Simulation summary

orthorhombic HfTiTa6Si4 (space group #38); r²SCAN; ΔHf: -0.6 eV atom⁻¹